DFT results

crystal, space group, case, theory, remark, result
clean monoclinic ZrO2(-111) surface, -, "C atom (bonded to 3 H and Al) of intact adsorbed AlMe2Cl, surface coverage 0.75 nm⁻²", r2SCAN ΔSCF on r2SCAN+rVV10 geometries, not checked against measurements, ΔEB(C 1s) relative to gaseous Me2AlCl (reference C bound to 3 H and Al) -1.62 eV; initial-state contribution to the C 1s core-level shift relative to C bonded to 3 H and Al in gaseous AlMe2Cl -0.66 eV; screening contribution to the C 1s CLS relative to gas-phase DMACl (C bonded to 3 H and Al) -0.96 eV
adsorbate-free Si0.5Ge0.5(100) with p(2×2) dimer buckling, -, "one impact of a neutral 5 eV H atom, normal incidence, impact line 0.80 Å from a top Ge atom and 1.81 Å from another Ge atom 1.5 Å below the top, slab at 0 K", r2SCAN molecular dynamics, "not checked against measurements; one trajectory, not a mean", final number of broken substrate bonds 0.00
"amorphous Si3N4 with NH2 and NH surface densities of 4.3 and 4.3 nm⁻², respectively", -, "C atom (in C11H20O2; bonded to 4 C; C-C 1.53 to 1.57 Å) of reacted 2,2,6,6-tetramethyl-3,5-heptanedione (enol) (inserted into a surface Si-N bond), surface coverage 0.43 nm⁻²", HSE06 ΔSCF on r2SCAN+rVV10 geometries, "its lab check passed, but had no case like this; one small patch, and a learned potential made the glass; the surface is metastable, as it has a lower form; other products may be lower", "C 1s binding energy (referenced to the vacuum level of the adsorbate-free surface, calibrated to one measured line) 289.10 eV"
RuSi, Pm-3m, "under equibiaxial tensile strain in the (111) plane, relaxed along the normal", r²SCAN, -, ρv² of the softest acoustic branch as q → 0 (ε_biaxial = 4%) 73.0 GPa